Relaxed structures from a DFT study of interstitial Ti at the Lomer edge dislocation in Ge (Fd-3m)

They can include metastable forms and reference structures, such as a clean host or a free molecule. Learned potentials proposed many of the starting structures, and made any amorphous part.

The defect in the dipole's cell (Ge560Ti), relaxed in r2SCAN:
561
Lattice="19.962 -20.1924 -2.0262 19.9653 20.1924 1.9898 0 0 16.0607" pbc="T T T"
Ge 32.728 -6.385 -0.063
Ge 30.722 -4.879 -0.061
Ge 20.03 -18.032 -0.018
Ge 18.144 -16.552 -0.018
Ge 22.138 -16.589 -0.021
Ge 20.485 -12.268 -0.018
Ge 24.498 -12.27 -0.024
Ge 16.582 -12.208 -0.014
Ge 12.645 -12.097 -0.012
Ge 10.642 -10.757 -0.01
Ge 14.651 -10.77 -0.013
Ge 18.558 -10.787 -0.015
Ge 22.497 -10.818 -0.022
Ge 26.57 -10.85 -0.026
Ge 8.655 -6.765 -0.008
Ge 12.651 -6.766 -0.011
Ge 16.527 -6.604 -0.013
Ge 20.416 -6.467 -0.013
Ge 24.465 -6.443 -0.016
Ge 28.613 -6.334 -0.029
Ge 10.653 -5.469 -0.009
Ge 6.791 -5.257 -0.007
Ge 14.516 -5.259 -0.012
Ge 18.366 -5.049 -0.019
Ge 22.375 -5.012 -0.03
Ge 26.457 -4.966 -0.03
Ge 34.846 -4.969 -0.037
Ge 9.402 -1.306 -0.009
Ge 11.894 -1.308 -0.01
Ge 5.638 -0.815 -0.004
Ge 15.647 -0.813 -0.016
Ge 1.605 -0.739 -0.002
Ge 19.669 -0.718 -0.023
Ge 37.492 -0.69 -0.035
Ge 23.718 -0.598 -0.013
Ge 33.38 -0.563 -0.03
Ge 27.934 -0.826 0.168
Ge 19.679 -19.441 1.99
Ge 22.325 -15.155 1.987
Ge 18.341 -15.133 1.989
Ge 20.383 -13.698 1.988
Ge 24.417 -13.737 1.984
Ge 16.504 -13.583 1.992
Ge 10.648 -9.421 1.998
Ge 14.661 -9.426 1.994
Ge 18.566 -9.388 1.992
Ge 22.508 -9.364 1.986
Ge 30.628 -9.351 1.98
Ge 26.583 -9.347 1.982
Ge 8.636 -8.096 2
Ge 12.661 -8.097 1.996
Ge 16.588 -7.978 1.994
Ge 20.501 -7.907 1.989
Ge 24.515 -7.92 1.985
Ge 28.607 -7.845 1.981
Ge 10.657 -4.168 1.998
Ge 6.881 -3.897 2
Ge 14.433 -3.897 1.996
Ge 18.187 -3.633 1.99
Ge 22.156 -3.575 1.986
Ge 26.546 -3.504 1.983
Ge 30.918 -3.469 1.979
Ge 35.027 -3.513 1.975
Ge 8.883 -2.595 1.998
Ge 12.428 -2.593 1.998
Ge 5.204 -2.213 2.004
Ge 16.108 -2.207 1.993
Ge 28.772 -2.222 1.982
Ge 20.045 -2.114 1.991
Ge 24.141 -2.132 1.99
Ge 37.188 -2.115 1.972
Ge 33.082 -2.011 1.975
Ti 25.893 -0.234 1.986
Ge 8.266 1.975 2.001
Ge 12.994 1.977 1.995
Ge 4.096 2.117 2.005
Ge 17.135 2.132 1.991
Ge 21.112 2.207 1.988
Ge 36.029 2.219 1.973
Ge 24.818 2.508 1.987
Ge 28.737 2.521 1.98
Ge 32.325 2.592 1.978
Ge 10.629 3.242 1.998
Ge 6.293 3.498 2.001
Ge 14.952 3.509 1.994
Ge 19.029 3.634 1.992
Ge 22.832 3.856 1.987
Ge 26.76 3.908 1.983
Ge 34.339 3.897 1.976
Ge 30.51 4.128 1.979
Ge 8.62 7.824 1.999
Ge 12.672 7.823 1.995
Ge 16.751 7.927 1.993
Ge 20.741 7.965 1.988
Ge 24.659 8.002 1.984
Ge 28.593 8.115 1.982
Ge 10.65 9.327 1.995
Ge 14.687 9.338 1.993
Ge 18.737 9.4 1.991
Ge 22.688 9.421 1.985
Ge 26.59 9.439 1.984
Ge 24.745 13.594 1.984
Ge 16.849 13.739 1.989
Ge 20.872 13.71 1.988
Ge 22.909 15.144 1.987
Ge 18.934 15.164 1.989
Ge 27.936 -0.827 3.795
Ge 20.038 -18.032 3.997
Ge 18.156 -16.551 3.997
Ge 22.144 -16.588 3.994
Ge 20.485 -12.268 3.996
Ge 24.499 -12.27 3.992
Ge 16.581 -12.209 3.999
Ge 12.644 -12.1 3.997
Ge 10.644 -10.757 4.006
Ge 14.65 -10.772 3.999
Ge 18.557 -10.788 3.998
Ge 22.498 -10.818 3.993
Ge 26.57 -10.85 3.991
Ge 8.655 -6.766 4.008
Ge 12.651 -6.766 4.004
Ge 16.526 -6.606 4.002
Ge 20.416 -6.467 3.989
Ge 24.465 -6.442 3.984
Ge 32.727 -6.383 4.02
Ge 28.613 -6.334 3.991
Ge 10.653 -5.469 4.006
Ge 6.792 -5.257 4.008
Ge 14.516 -5.259 4.004
Ge 18.365 -5.05 4
Ge 22.375 -5.011 4.005
Ge 26.458 -4.966 3.995
Ge 34.845 -4.967 3.988
Ge 30.721 -4.877 4.02
Ge 9.402 -1.305 4.005
Ge 11.894 -1.307 4.006
Ge 5.638 -0.814 4.012
Ge 15.647 -0.813 4.001
Ge 1.605 -0.739 4.013
Ge 19.67 -0.717 4.004
Ge 37.492 -0.689 3.979
Ge 23.717 -0.596 3.99
Ge 33.381 -0.563 3.98
Ge 7.865 0.559 4.01
Ge 13.418 0.564 4.002
Ge 3.759 0.699 4.013
Ge 17.508 0.719 3.997
Ge 21.537 0.796 3.984
Ge 35.605 0.816 3.98
Ge 25.439 1.183 3.987
Ge 29.303 1.186 3.963
Ge 31.812 1.283 3.973
Ge 10.638 4.777 4.006
Ge 6.429 4.96 4.009
Ge 14.841 4.967 4.004
Ge 18.895 5.063 4.005
Ge 22.814 5.17 4.034
Ge 26.734 5.285 3.982
Ge 34.455 5.262 3.981
Ge 30.576 5.452 3.976
Ge 8.587 6.308 4.007
Ge 12.687 6.31 4.006
Ge 16.809 6.467 4.005
Ge 20.796 6.574 4.021
Ge 24.721 6.634 3.994
Ge 28.602 6.786 3.991
Ge 32.579 6.755 3.98
Ge 14.703 10.833 4.004
Ge 18.754 10.842 4.002
Ge 22.697 10.811 3.995
Ge 26.595 10.778 3.992
Ge 24.672 12.225 3.993
Ge 12.7 12.338 4.005
Ge 16.757 12.282 4.002
Ge 20.769 12.287 3.997
Ge 19.134 16.596 3.998
Ge 23.1 16.56 3.995
Ge 21.225 18.043 3.995
Ge 28.305 -2.015 5.938
Ge 19.678 -19.44 6.005
Ge 22.328 -15.154 6.002
Ge 18.346 -15.132 6.004
Ge 20.386 -13.696 6.003
Ge 24.419 -13.736 6
Ge 16.508 -13.582 6.007
Ge 10.65 -9.421 6.013
Ge 14.658 -9.432 6.009
Ge 18.567 -9.387 6.003
Ge 22.508 -9.36 5.998
Ge 30.623 -9.351 6.002
Ge 26.58 -9.345 5.998
Ge 8.638 -8.096 6.016
Ge 12.662 -8.097 6.011
Ge 16.585 -7.981 6.009
Ge 20.501 -7.903 6
Ge 24.513 -7.912 5.997
Ge 28.602 -7.841 6.002
Ge 10.651 -4.168 6.013
Ge 6.876 -3.895 6.015
Ge 14.428 -3.898 6.012
Ge 18.181 -3.628 6.005
Ge 22.192 -3.551 5.992
Ge 26.318 -3.502 5.999
Ge 34.959 -3.495 5.99
Ge 30.65 -3.283 5.992
Ge 8.879 -2.593 6.013
Ge 12.424 -2.594 6.013
Ge 5.197 -2.212 6.019
Ge 16.103 -2.21 6.007
Ge 20.059 -2.137 6.002
Ge 24.129 -2.066 5.977
Ge 37.151 -2.107 5.987
Ge 32.987 -1.979 5.989
Ge 8.271 1.975 6.017
Ge 13.009 1.976 6.011
Ge 4.1 2.117 6.021
Ge 17.168 2.128 6.009
Ge 21.183 2.18 6.012
Ge 36.046 2.218 5.986
Ge 28.792 2.534 5.959
Ge 32.358 2.582 5.975
Ge 10.637 3.242 6.014
Ge 6.297 3.498 6.017
Ge 14.973 3.505 6.012
Ge 19.079 3.62 6.007
Ge 23.001 3.73 6.026
Ge 26.841 3.931 5.995
Ge 34.36 3.897 5.986
Ge 30.56 4.132 5.973
Ge 8.621 7.825 6.016
Ge 12.672 7.824 6.015
Ge 16.752 7.927 6.014
Ge 20.735 7.976 6.026
Ge 24.663 8.001 6.002
Ge 28.595 8.115 5.998
Ge 10.649 9.327 6.017
Ge 14.687 9.338 6.016
Ge 18.733 9.407 6.02
Ge 22.69 9.42 6.005
Ge 26.592 9.44 6.001
Ge 24.746 13.594 6
Ge 16.848 13.741 6.013
Ge 20.873 13.711 6.007
Ge 22.91 15.144 6.003
Ge 18.934 15.165 6.007
Ge 25.067 2.35 6.086
Ge 20.041 -18.032 8.013
Ge 22.146 -16.588 8.01
Ge 18.161 -16.548 8.013
Ge 20.486 -12.267 8.011
Ge 24.498 -12.268 8.007
Ge 16.583 -12.209 8.016
Ge 12.643 -12.11 8.018
Ge 10.649 -10.757 8.021
Ge 14.648 -10.777 8.017
Ge 18.559 -10.784 8.014
Ge 22.497 -10.815 8.007
Ge 26.569 -10.848 8.006
Ge 8.653 -6.764 8.023
Ge 12.648 -6.766 8.019
Ge 16.522 -6.606 8.016
Ge 20.41 -6.468 8.004
Ge 24.437 -6.448 8.007
Ge 28.572 -6.315 8.005
Ge 32.677 -6.327 8.005
Ge 10.65 -5.468 8.021
Ge 6.789 -5.255 8.023
Ge 14.512 -5.26 8.019
Ge 18.359 -5.05 8.012
Ge 22.356 -5.008 8.001
Ge 26.411 -4.961 8.007
Ge 34.818 -4.951 7.999
Ge 30.631 -4.796 8.004
Ge 9.402 -1.305 8.021
Ge 11.895 -1.307 8.021
Ge 5.636 -0.815 8.027
Ge 15.655 -0.814 8.015
Ge 1.603 -0.739 8.028
Ge 19.687 -0.734 8.012
Ge 23.733 -0.678 8.006
Ge 37.488 -0.688 7.995
Ge 27.851 -0.581 7.962
Ge 33.38 -0.557 7.997
Ge 7.864 0.559 8.024
Ge 13.425 0.561 8.017
Ge 3.758 0.699 8.028
Ge 17.527 0.706 8.012
Ge 21.572 0.761 8.01
Ge 25.606 0.836 8.003
Ge 35.608 0.823 7.996
Ge 29.352 1.307 7.999
Ge 31.844 1.311 7.996
Ge 10.642 4.776 8.022
Ge 6.431 4.96 8.025
Ge 14.851 4.963 8.02
Ge 18.914 5.049 8.017
Ge 22.865 5.115 8.036
Ge 26.749 5.284 8.008
Ge 34.461 5.26 7.995
Ge 30.589 5.446 7.985
Ge 8.59 6.307 8.023
Ge 12.693 6.307 8.022
Ge 16.823 6.459 8.019
Ge 20.832 6.537 8.024
Ge 24.734 6.627 8.007
Ge 28.616 6.784 8.005
Ge 32.586 6.755 7.992
Ge 14.709 10.823 8.036
Ge 22.7 10.812 8.012
Ge 26.598 10.779 8.008
Ge 18.75 10.851 8.023
Ge 24.674 12.226 8.009
Ge 12.708 12.319 8.044
Ge 16.754 12.285 8.024
Ge 20.77 12.286 8.014
Ge 19.107 16.601 8.013
Ge 23.089 16.563 8.01
Ge 21.209 18.046 8.01
Ge 19.678 -19.44 10.02
Ge 22.327 -15.154 10.018
Ge 18.346 -15.131 10.022
Ge 20.386 -13.694 10.019
Ge 24.418 -13.736 10.014
Ge 16.509 -13.581 10.026
Ge 10.649 -9.421 10.029
Ge 14.657 -9.431 10.024
Ge 18.567 -9.384 10.022
Ge 22.501 -9.363 10.016
Ge 26.573 -9.343 10.013
Ge 30.614 -9.341 10.009
Ge 8.637 -8.095 10.029
Ge 12.661 -8.097 10.027
Ge 16.584 -7.98 10.024
Ge 20.5 -7.898 10.019
Ge 24.503 -7.917 10.015
Ge 28.59 -7.832 10.011
Ge 10.649 -4.168 10.028
Ge 6.874 -3.895 10.03
Ge 14.425 -3.898 10.027
Ge 18.176 -3.632 10.02
Ge 22.165 -3.582 10.017
Ge 26.28 -3.5 10.014
Ge 34.949 -3.491 10.007
Ge 30.62 -3.255 10.009
Ge 8.877 -2.592 10.029
Ge 12.421 -2.595 10.028
Ge 5.195 -2.212 10.034
Ge 16.101 -2.211 10.023
Ge 20.052 -2.144 10.021
Ge 24.086 -2.101 10.019
Ge 37.145 -2.106 10.002
Ge 28.243 -1.973 10.013
Ge 32.975 -1.971 10.006
Ge 8.272 1.974 10.032
Ge 13.014 1.974 10.025
Ge 4.101 2.117 10.036
Ge 17.184 2.121 10.021
Ge 21.205 2.17 10.018
Ge 25.154 2.24 10.017
Ge 36.053 2.221 10.004
Ge 28.823 2.59 10.01
Ge 32.371 2.595 10.009
Ge 10.641 3.239 10.028
Ge 6.298 3.498 10.032
Ge 14.984 3.499 10.025
Ge 19.099 3.61 10.021
Ge 23.072 3.666 10.018
Ge 26.836 3.919 10.013
Ge 34.373 3.904 10.008
Ge 30.595 4.166 10.01
Ge 8.619 7.824 10.031
Ge 12.674 7.822 10.03
Ge 16.761 7.918 10.03
Ge 20.747 7.963 10.02
Ge 24.67 7.996 10.015
Ge 28.603 8.113 10.013
Ge 10.648 9.325 10.033
Ge 14.695 9.327 10.035
Ge 18.741 9.398 10.024
Ge 22.696 9.416 10.017
Ge 26.598 9.436 10.014
Ge 24.742 13.598 10.014
Ge 20.864 13.716 10.02
Ge 16.828 13.755 10.024
Ge 22.904 15.147 10.017
Ge 18.921 15.169 10.02
Ge 20.038 -18.032 12.028
Ge 22.143 -16.588 12.025
Ge 18.156 -16.55 12.028
Ge 20.485 -12.266 12.029
Ge 24.497 -12.268 12.022
Ge 16.583 -12.206 12.033
Ge 12.644 -12.1 12.039
Ge 10.644 -10.757 12.036
Ge 14.65 -10.772 12.035
Ge 18.56 -10.782 12.031
Ge 22.496 -10.815 12.026
Ge 26.568 -10.848 12.019
Ge 8.652 -6.766 12.038
Ge 12.648 -6.766 12.034
Ge 16.523 -6.605 12.032
Ge 20.41 -6.469 12.032
Ge 24.437 -6.448 12.022
Ge 28.573 -6.316 12.018
Ge 32.677 -6.329 12.012
Ge 10.649 -5.469 12.036
Ge 6.788 -5.256 12.038
Ge 14.512 -5.259 12.034
Ge 18.36 -5.05 12.029
Ge 22.356 -5.008 12.034
Ge 26.412 -4.962 12.02
Ge 34.82 -4.956 12.012
Ge 30.632 -4.797 12.015
Ge 9.402 -1.305 12.037
Ge 11.895 -1.307 12.036
Ge 5.636 -0.815 12.042
Ge 15.655 -0.814 12.03
Ge 1.602 -0.739 12.044
Ge 19.687 -0.734 12.029
Ge 23.733 -0.678 12.031
Ge 37.488 -0.688 12.01
Ge 33.38 -0.557 12.015
Ge 7.864 0.558 12.039
Ge 13.425 0.561 12.032
Ge 3.758 0.699 12.043
Ge 17.527 0.706 12.029
Ge 21.572 0.761 12.027
Ge 25.606 0.835 12.03
Ge 35.608 0.823 12.012
Ge 29.352 1.307 12.021
Ge 31.845 1.311 12.022
Ge 10.641 4.774 12.035
Ge 6.43 4.959 12.04
Ge 14.852 4.961 12.031
Ge 18.918 5.044 12.026
Ge 22.866 5.114 12
Ge 26.75 5.283 12.018
Ge 34.461 5.261 12.02
Ge 30.59 5.447 12.035
Ge 8.588 6.305 12.037
Ge 12.693 6.303 12.034
Ge 16.83 6.449 12.031
Ge 20.833 6.535 12.015
Ge 24.735 6.626 12.023
Ge 28.617 6.784 12.02
Ge 32.586 6.755 12.024
Ge 14.694 10.841 12.032
Ge 22.697 10.813 12.021
Ge 26.596 10.779 12.02
Ge 18.745 10.853 12.023
Ge 24.672 12.227 12.02
Ge 16.746 12.29 12.027
Ge 20.766 12.288 12.025
Ge 12.684 12.351 12.034
Ge 19.101 16.602 12.029
Ge 23.086 16.563 12.026
Ge 21.206 18.045 12.026
Ge 27.852 -0.582 12.065
Ge 25.068 2.349 13.947
Ge 19.679 -19.442 14.035
Ge 22.324 -15.154 14.033
Ge 18.341 -15.132 14.037
Ge 20.382 -13.697 14.034
Ge 24.416 -13.736 14.029
Ge 16.504 -13.581 14.04
Ge 10.648 -9.421 14.044
Ge 14.66 -9.426 14.041
Ge 18.567 -9.385 14.041
Ge 22.508 -9.36 14.035
Ge 30.624 -9.351 14.018
Ge 26.58 -9.345 14.027
Ge 8.636 -8.096 14.045
Ge 12.661 -8.097 14.042
Ge 16.587 -7.978 14.04
Ge 20.501 -7.902 14.038
Ge 24.514 -7.912 14.033
Ge 28.602 -7.841 14.021
Ge 10.651 -4.168 14.044
Ge 6.876 -3.896 14.046
Ge 14.428 -3.898 14.041
Ge 18.182 -3.628 14.036
Ge 22.192 -3.553 14.042
Ge 26.318 -3.503 14.027
Ge 34.96 -3.497 14.022
Ge 30.652 -3.285 14.028
Ge 8.879 -2.593 14.044
Ge 12.424 -2.595 14.043
Ge 5.196 -2.212 14.049
Ge 16.103 -2.21 14.038
Ge 20.059 -2.138 14.039
Ge 37.151 -2.108 14.017
Ge 32.987 -1.981 14.022
Ge 8.27 1.974 14.047
Ge 13.009 1.975 14.039
Ge 17.169 2.127 14.033
Ge 21.185 2.178 14.026
Ge 36.046 2.219 14.022
Ge 32.357 2.582 14.043
Ge 10.637 3.24 14.043
Ge 6.296 3.498 14.047
Ge 14.974 3.503 14.039
Ge 19.081 3.617 14.039
Ge 23.003 3.729 14.01
Ge 26.842 3.931 14.031
Ge 34.36 3.897 14.029
Ge 30.561 4.133 14.047
Ge 8.618 7.824 14.043
Ge 12.671 7.823 14.037
Ge 16.756 7.921 14.029
Ge 20.736 7.975 14.011
Ge 24.664 8.001 14.027
Ge 28.595 8.116 14.027
Ge 10.646 9.326 14.038
Ge 14.692 9.329 14.03
Ge 18.733 9.405 14.023
Ge 22.691 9.42 14.027
Ge 26.592 9.441 14.027
Ge 24.741 13.595 14.029
Ge 16.831 13.748 14.037
Ge 20.864 13.713 14.034
Ge 22.903 15.145 14.032
Ge 18.922 15.167 14.035
Ge 24.129 -2.068 14.06
Ge 28.306 -2.016 14.088
Ge 4.099 2.117 14.051
Ge 28.793 2.534 14.06
Ge 13.418 0.563 16.048
Ge 17.508 0.717 16.046
Ge 35.605 0.815 16.027
Ge 25.439 1.182 16.048
Ge 31.811 1.282 16.044
Ge 10.637 4.776 16.05
Ge 14.841 4.966 16.044
Ge 18.896 5.062 16.038
Ge 22.815 5.171 16
Ge 26.734 5.285 16.044
Ge 34.455 5.263 16.033
Ge 30.576 5.453 16.043
Ge 12.686 6.309 16.046
Ge 16.81 6.466 16.043
Ge 20.796 6.574 16.017
Ge 24.722 6.634 16.035
Ge 28.602 6.787 16.034
Ge 32.578 6.755 16.036
Ge 14.709 10.821 16.032
Ge 18.755 10.841 16.039
Ge 22.698 10.81 16.036
Ge 26.595 10.778 16.036
Ge 24.672 12.225 16.036
Ge 12.708 12.318 16.026
Ge 16.757 12.278 16.04
Ge 20.769 12.285 16.039
Ge 19.107 16.6 16.044
Ge 23.088 16.561 16.041
Ge 21.209 18.044 16.041
Ge 7.865 0.558 16.054
Ge 3.759 0.698 16.058
Ge 21.539 0.793 16.055
Ge 29.301 1.187 16.056
Ge 6.428 4.96 16.054
Ge 8.586 6.307 16.051
